First-principles data

In3Ga3AlP7 in R3m by PBE+D3(BJ) => hole mass (harmonic mean over directions) 0.183 m_e